Q: What does PBE0-D3(BJ) give for gaseous AlMe3(PMe3)?
A: The d(Al-C), centre to ligand is 1.984 angstrom, the d(Al-P), centre to ligand is 2.485 angstrom, the q_IAO of the central Al is 0.90 e and the Bader charge of the central Al atom is 2.31 e.

Task: estimate the a collision-limit estimate on ωB97M(2)//PBE0-D3(BJ) result for the gas-phase reaction SnH3(iBu) → SnH3 + iBu (remark: not checked against measurements).
Answer: log10 of the upper limit to the high-pressure-limit rate constant (s⁻¹) at 200 °C -12.2, log10 of the upper limit to the high-pressure-limit rate constant (s⁻¹) at 300 °C -6.8 and log10 of the upper limit to the high-pressure-limit rate constant (s⁻¹) at 400 °C -3.0

Q: What does a collision-limit estimate on r2SCAN-D4//PBE0-D3(BJ) with Lindemann falloff give for the gas-phase reaction cyclo[C(CH2)CHCHCHCH] → cyclo[C(CH2)CHCCHCH] + H (remark: not checked against measurements)?
A: The common logarithm of an upper bound to k in s⁻¹ at 300 °C, N2 bath gas at 100 Pa is -25.1.

Task: estimate the r2SCAN+rVV10 result for the etch step (*O)3Sn(OH) + HF(g) → (*O)3SnF + H2O(g) (HF replacing OH; Sn in place of the reacting Si atom) on α-cristobalite SiO2(101) with 4.9 single silanols per nm² (1.63 nm² cell) (remark: the saddle covers only a later part of the step; charges from the smooth valence density).
Answer: Bader charge QB (reacting Sn, TS) 2.56 e, Bader charge QB (reacting O, TS) -1.33 e, Bader charge QB (reacting F, TS) -0.70 e and Bader charge QB (reacting H, TS) 0.67 e

Q: What does r2SCAN give for a Zn atom (bonded to 4 O; 3.38 Å from the defect) at an O vacancy holding two H (charge 0; as two H on metals; the missing O was bonded to 1 In, 1 Ga and 2 Zn; nearest metals In at 1.9 Å, Zn at 2.4 Å, Zn at 2.4 Å, Ga at 2.7 Å and Zn at 3.4 Å) in non-crystalline In–Ga–Zn oxide with [In]:[Ga]:[Zn] = 1:1:2 (remark: not checked against measurements; a learned potential made the glass; includes a lasting rearrangement of the glass; with the core hole its sign may differ)?
A: The initial-state Zn 1s core-level binding energy shift relative to the Zn average in the defect-free film is -0.04 eV and the defect-induced initial-state shift in the Zn 1s binding energy of the same atom is -0.04 eV.

Task: estimate the RPBE//rev-vdW-DF2 result for P-adatom-covered hexagonal MoSi2(10-11) (Si-terminated) (slab cell with a surface area of 1.07 nm²) (remark: not checked against measurements; the surface itself rearranges).
Answer: E_f per adsorbate at 7.5 nm⁻² (average, referenced to PH3(g) and H2(g)) -0.45 eV, E_f per adsorbate at 9.4 nm⁻² (average, referenced to PH3(g) and H2(g)) -0.34 eV, E_f per adsorbate at 11.2 nm⁻² (average, referenced to PH3(g) and H2(g)) -0.23 eV, E_f per adsorbate at 13.1 nm⁻² (average, referenced to PH3(g) and H2(g)) -0.12 eV and E_f per adsorbate at 15.0 nm⁻² (average, referenced to PH3(g) and H2(g)) -0.01 eV

Q: What does r2SCAN+rVV10 give for the reaction Mo(CO)6 → Mo(CO)5* + CO* at a full inhibitor layer of 2,2,6,6-tetramethyl-3,5-heptanedione (enol) (bound by Hthd → C11H19O2* + ½ H2; 1.3 per nm²) on bare W(110) (1.48 nm² cell) (remark: not checked against measurements; from a constrained structure, not a true saddle; the top may be a constrained point on the way into the layer)?
A: The ΔETS (vs. separated reactants) is 0.55 eV and the ΔE‡ shift of the TS level by the inhibitor (inhibited − uninhibited, best site on each) is 6.15 eV.

Q: What does ωB97M-V//ωB97X-D3(BJ) give for the gas-phase dissociation HfEtCl3⁺ → HfEtCl2 + Cl⁺ (remark: not checked against measurements)?
A: The 0 K dissociation energy is 9.35 eV.

Task: estimate the r2SCAN+rVV10 result for a surface Mo atom (bonded to 10 Mo, and to C of the adsorbate; level with the adsorbate-free surface's top heavy atom; one of 2 alike) beside intact adsorbed thiophene on bare (110)-oriented molybdenum surface (adsorbed at a surface density of 0.89 × 10¹⁴ per cm²) (remark: at best metastable, as a reacted form is lower).
Answer: shortest Mo-Mo bond distance 2.66 angstrom, largest bond length d(Mo–Mo) 3.16 angstrom and Mo–C(ads) bond length 2.41 angstrom

Task: estimate the HSE06 result for an ordinary silicon-silicon bond near the boundary between nitridated SiO2 and the Si(001) surface (1.2 Å into the Si from interface 1, total charge 0, reaction: Si-Si + H2 → Si-H + H-Si) (remark: one path at one site in one model; not checked against measurements).
Answer: energy of the initial state with respect to the neutral site plus free H2 0.11 eV, transition-state energy, ETS, with the bare neutral site and H2 in the gas phase as the energy zero 2.33 eV and energy of the reaction-path end point relative to the neutral site and H2 at infinite separation 1.08 eV

Q: What does harmonic transition-state theory on rev-vdW-DF2 give for the reaction Al(hfac)(CH3)2* → Al(hfac)(CH3)* + CH3* on Rh(111) (hfac: hexafluoroacetylacetonate) (remark: this method missed its lab check on barriers; a bond is so stretched that an adsorbate may be little more than its pieces; the barrier may be far too high, as the path may not begin at the reactant's lowest pose; the path may not begin at the reactant's pose)?
A: The log10 k_fwd (s⁻¹) at 200 °C is 8.3, the log10 k_fwd (s⁻¹) at 300 °C is 9.0 and the log10 k_fwd (s⁻¹) at 400 °C is 9.5.

Q: What does RPA on r2SCAN's orbitals give for one additional K atom in an amorphous SiO2 network carrying one OH group per six Si atoms (q = +1, mean over supercells) (remark: not checked against measurements; the glass is a bond-switching model; from 1 of 3 cells)?
A: The correction to the r2SCAN barrier for migrating 10 Å from the lowest-energy site is 0.01 eV.

Task: estimate the a mean-field microkinetic model on r2SCAN+rVV10//rev-vdW-DF2 (worse than guessing on published processes) result for thermal ALD of Ru on Ru(10-15) from Ru(Me-amd)2(CO)2, then Si2H6 (doses: 10 Pa for 2 s then 100 Pa for 10 s, with 5 s purges, Me-amd: N,N'-dimethylacetamidinate) (remark: this model missed its lab check; every site acts as a step edge in the model; the precursor already loosens a ligand as it lands; the model has no sink for the precursor's carbon, so any that stays limits growth; saturation is unsure, as dense layers rebuild the surface; no growth of Ru, with solid Ru2Si3 favoured; that may be false, as this functional puts deposition too far uphill).
Answer: net Ru deposition per ALD cycle at 300 °C 0.00 atoms/nm² and net Ru deposition per ALD cycle at 400 °C 0.0052 atoms/nm²

Q: What does transition-state theory on ωB97M-V//r2SCAN+rVV10 give for the reaction AsH3 → AsH2* + H* (opening one of the surface's Si-Ge bonds) on Si0.5Ge0.5(100)-(2×1) with the dangling bond of each dimer atom saturated by one H (1.22 nm² supercell, gas pressure 10 Pa) (remark: r2SCAN+rVV10 missed its lab check on sticking probabilities; one random arrangement of the alloy)?
A: The log10 of the rate constant from the adsorbed state in s⁻¹ at 250 °C is -8.0.

Q: What does DD-PBE0 on HSE06 geometries give for the point defect Zr_i in monoclinic zirconium dioxide (P21/c) (charge +1, spin 1/2, about C1 symmetry, nucleus: O with 5 Zr at 2.16 to 2.44 Å and 1 O at 2.45 Å, 2.44 Å from the atom with the most spin)?
A: The Fermi contact hyperfine coupling a_iso of ¹⁷O is -10.2 MHz, the ¹⁷O anisotropic HFCC A_aniso (A∥ = A_iso + 2A_aniso) is -0.87 MHz, the ¹⁷O nuclear quadrupole coupling e²Qq/h is -2.25 MHz and the net spin within the atom's Voronoi cell is 0.009 electrons.

Q: What does RPBE ΔSCF on r2SCAN+rVV10 geometries give for a surface Al atom (bonded to 6 Ni and 4 Al, and to C of the adsorbate; level with the adsorbate-free surface's top heavy atom) beside reacted InMe3 (split into C2H6In (on Al and Ni) and CH3 (on Al and Ni)) on bare NiAl(110) (coverage 1.08 per nm²) (remark: its lab check passed, but had no case like this; its calibration, in a metal, may not carry over; other products may be lower)?
A: The Al 2p3/2 core-level binding energy (CLBE, Fermi-level reference, aligned to one measured peak) is 72.71 eV.

Task: estimate the RPBE//rev-vdW-DF2 result for aluminum adlayer on CoAl(110) with mixed Al/Co termination (slab cell with a surface area of 0.91 nm²) (remark: not checked against measurements).
Answer: average formation energy per adsorbate with respect to solid Al, 14.3 adsorbates/nm² -0.41 eV and average formation energy per adsorbate with respect to solid Al, 15.4 adsorbates/nm² -0.35 eV

Q: What does HISS give for interstitial O in amorphous In-Ga-Zn oxide (In:Ga:Zn = 10:1:1) (at a site where it rests at charge 0 as a peroxide ion, with O bonded to Ga at 1.86 Å, In at 2.40 Å, and O bonded to Zn at 2.19 Å, In at 2.20 Å, In at 2.22 Å, Fermi level at the conduction band minimum, against ½O2) (remark: a learned potential made the glass; not checked against measurements, and a related check on crystals missed; one site in one model)?
A: The formation energy in charge state 0 is 0.82 eV and the formation energy in charge state -2 is -1.86 eV.

Q: What does PBEsol give for perovskite-type SrTiO3 in which sodium replaces 1 of the strontium atoms and fluorine replaces 1 of the oxygen atoms in 4 formula units (stress-free monoclinic cell (Cm), most stable ordering examined, a ≤ b ≤ c in pseudocubic notation, constant-strain values for one domain at 0 K) (remark: the same calculation in r2SCAN+rVV10 missed its lab check; the cell is polar, so this may be a frozen ferroelectric's response; its symmetry isn't settled; omits the quantum motion that keeps real SrTiO3 non-polar)?
A: The b-axis large-signal dielectric constant κ for a ±1 MV/cm field swing is 128, the b-axis polarization induced by an electric field of 1 MV/cm is 11.21 μC cm⁻² and the stored energy density U under an electric field of 1 MV/cm along b is 3.82 J/cm³.

Task: estimate the r2SCAN result for a complex of a vanadium substitutional on Si and F in an interstitial position in 4H-silicon carbide (4H structure, net charge +1, Cs-symmetric geometry) (remark: further local modes may be missing).
Answer: fluorine–carbon bond distance in the defect center 1.452 angstrom and total spin magnetic moment 1 Bohr magnetons

Q: What does r2SCAN+rVV10 give for the ligand transfer F* + AlCl3 → Cl* + AlFCl2, which hands Cl to a top Hf atom (originally bonded to 5 F and 3 O) on fluorinated monoclinic HfO2(-111) surface at a F coverage of 18.3 nm⁻² (1.31 nm² slab cell) (remark: this method missed its lab check on barriers; no saddle was found; other bonds change too; the starting site has a lower form; the surface is metastable, as it has a lower form)?
A: The activation barrier relative to the adsorbed state is 1.64 eV.

Q: What does HSE06 (partly with r2SCAN force constants) + T-matrix and Boltzmann transport give for interstitial Cu in cubic BAs (F-43m) (charge +1, no free-carrier scattering, 1e20 defects/cm³) (remark: the same calculation in r2SCAN missed its lab check on dopants that give free carriers)?
A: The lattice thermal conductivity at 300 K with defect scattering from force-constant changes only (defect mass neglected) is 224 W m-1 K-1.

Q: What does HSE06 on r2SCAN geometries give for R3m InGaZnO4 with 11.1% of the Zn atoms replaced by Ti (1.4×10²¹ cm⁻³) (crystalline, separate Ga and Zn layers, periodic dopants (q = 0), undoped r2SCAN cell, w/o SOC) (remark: not checked against measurements; one dopant per cell can't show mixed charge states)?
A: The number of conduction-band electrons per donor is 1.

Task: estimate the scalar-relativistic Hartree-Fock result for a neutral Al atom interacting with a neutral P atom in vacuum (head-on impact, CM-frame energies, lowest electronic state obtained) (remark: not checked against measurements).
Answer: minimum internuclear distance at a collision energy of 1 eV 1.821 angstrom, minimum internuclear distance at a collision energy of 3 eV 1.687 angstrom, minimum internuclear distance at a collision energy of 10 eV 1.449 angstrom, minimum internuclear distance at a collision energy of 30 eV 1.168 angstrom, minimum internuclear distance at a collision energy of 100 eV 0.840 angstrom and minimum internuclear distance at a collision energy of 300 eV 0.608 angstrom